First-principles data

Formula, Symmetry, Method, Result
Co3PtAl4, No. 123, r²SCAN, unscreened plasma energy of the conduction electrons 4.93 eV; minimum unscreened ħω_p over polarizations 3.97 eV; lowest plasmon excitation energy 20.22 eV; quasi-static Q_LSPR (−ε_1/ε_2) at 633 nm 0.01; absorptance averaged over the solar spectrum in the opaque limit 47 %; light transmittance τ_v of a 10 nm layer 34 %
CoPt3, No. 12, r²SCAN, unscreened plasma energy of the conduction electrons 5.96 eV; minimum unscreened ħω_p over polarizations 4.88 eV; quasi-static Q_LSPR (−ε_1/ε_2) at 633 nm 0.66; absorptance averaged over the solar spectrum in the opaque limit 27 %; light transmittance τ_v of a 10 nm layer 18 %; width of the photon-energy range with hyperbolic dispersion 0.00 eV
CoNiSi4, R-3m, r²SCAN, unscreened plasma energy of the conduction electrons 5.79 eV; minimum unscreened ħω_p over polarizations 5.73 eV; lowest plasmon excitation energy 20.58 eV; absorptance averaged over the solar spectrum in the opaque limit 49 %; light transmittance τ_v of a 10 nm layer 42 %; width of the photon-energy range with hyperbolic dispersion 0.00 eV
DyRe2, P63/mmc, r²SCAN, unscreened plasma energy of the conduction electrons 4.02 eV; minimum unscreened ħω_p over polarizations 3.86 eV; lowest plasmon excitation energy 17.10 eV; quasi-static Q_LSPR (−ε_1/ε_2) at 633 nm 0.27; absorptance averaged over the solar spectrum in the opaque limit 36 %; light transmittance τ_v of a 10 nm layer 18 %
CuPdOSe, No. 129, r²SCAN, unscreened plasma energy of the conduction electrons 3.37 eV; lowest plasmon excitation energy 12.76 eV; absorptance averaged over the solar spectrum in the opaque limit 52 %; light transmittance τ_v of a 10 nm layer 31 %; width of the photon-energy range with hyperbolic dispersion 0.00 eV; average interband dielectric loss factor ε″ over the 800–2500 nm band 15
WAs2, C2/m, r²SCAN, unscreened plasma energy of the conduction electrons 3.08 eV; minimum unscreened ħω_p over polarizations 2.24 eV; absorptance averaged over the solar spectrum in the opaque limit 53 %; light transmittance τ_v of a 10 nm layer 25 %; width of the photon-energy range with hyperbolic dispersion 0.00 eV; average interband dielectric loss factor ε″ over the 800–2500 nm band 20
Ag2Zn3Ga3, No. 12, r²SCAN, unscreened plasma energy of the conduction electrons 6.96 eV; minimum unscreened ħω_p over polarizations 5.48 eV; lowest plasmon excitation energy 12.12 eV; quasi-static Q_LSPR (−ε_1/ε_2) at 633 nm 0.48; absorptance averaged over the solar spectrum in the opaque limit 22 %; light transmittance τ_v of a 10 nm layer 11 %
TaNb6Pt, Amm2, r²SCAN, unscreened plasma energy of the conduction electrons 5.00 eV; minimum unscreened ħω_p over polarizations 4.45 eV; lowest plasmon excitation energy 13.19 eV; quasi-static Q_LSPR (−ε_1/ε_2) at 633 nm 0.47; absorptance averaged over the solar spectrum in the opaque limit 30 %; light transmittance τ_v of a 10 nm layer 17 %
Y2AuZn, No. 123, r²SCAN, unscreened plasma energy of the conduction electrons 3.89 eV; minimum unscreened ħω_p over polarizations 3.01 eV; lowest plasmon excitation energy 12.31 eV; quasi-static Q_LSPR (−ε_1/ε_2) at 633 nm 0.27; absorptance averaged over the solar spectrum in the opaque limit 43 %; light transmittance τ_v of a 10 nm layer 37 %
Ba2PtBi6, No. 164, r²SCAN+rVV10, unscreened plasma energy of the conduction electrons 3.57 eV; minimum unscreened ħω_p over polarizations 2.97 eV; lowest plasmon excitation energy 10.26 eV; quasi-static Q_LSPR (−ε_1/ε_2) at 633 nm 0.42; absorptance averaged over the solar spectrum in the opaque limit 36 %; light transmittance τ_v of a 10 nm layer 26 %
ordered Hf0.75Zr0.25Pt, No. 6, r²SCAN, unscreened plasma energy of the conduction electrons 3.27 eV; minimum unscreened ħω_p over polarizations 2.99 eV; lowest plasmon excitation energy 13.83 eV; absorptance averaged over the solar spectrum in the opaque limit 48 %; light transmittance τ_v of a 10 nm layer 24 %; width of the photon-energy range with hyperbolic dispersion 0.00 eV
Mn3Fe3Ge2, No. 187, r²SCAN, unscreened plasma energy of the conduction electrons 3.13 eV; lowest plasmon excitation energy 17.75 eV; absorptance averaged over the solar spectrum in the opaque limit 43 %; light transmittance τ_v of a 10 nm layer 22 %; average interband dielectric loss factor ε″ over the 800–2500 nm band 38
Sc3TaNb2C6, No. 12, r²SCAN, unscreened plasma energy of the conduction electrons 3.52 eV; minimum unscreened ħω_p over polarizations 3.38 eV; lowest plasmon excitation energy 21.55 eV; absorptance averaged over the solar spectrum in the opaque limit 50 %; light transmittance τ_v of a 10 nm layer 30 %; width of the photon-energy range with hyperbolic dispersion 0.00 eV
Y3IrIn3Si2, No. 189, r²SCAN, unscreened plasma energy of the conduction electrons 2.89 eV; minimum unscreened ħω_p over polarizations 2.74 eV; lowest plasmon excitation energy 13.99 eV; absorptance averaged over the solar spectrum in the opaque limit 52 %; light transmittance τ_v of a 10 nm layer 22 %; width of the photon-energy range with hyperbolic dispersion 0.00 eV
Rh4Cu15Au, No. 123, r²SCAN, unscreened plasma energy of the conduction electrons 4.55 eV; minimum unscreened ħω_p over polarizations 4.25 eV; quasi-static Q_LSPR (−ε_1/ε_2) at 633 nm 0.47; absorptance averaged over the solar spectrum in the opaque limit 32 %; light transmittance τ_v of a 10 nm layer 24 %; width of the photon-energy range with hyperbolic dispersion 0.00 eV
Ni2Pt2Zn3, No. 12, r²SCAN, unscreened plasma energy of the conduction electrons 5.16 eV; minimum unscreened ħω_p over polarizations 4.76 eV; lowest plasmon excitation energy 15.03 eV; quasi-static Q_LSPR (−ε_1/ε_2) at 633 nm 0.42; absorptance averaged over the solar spectrum in the opaque limit 35 %; light transmittance τ_v of a 10 nm layer 26 %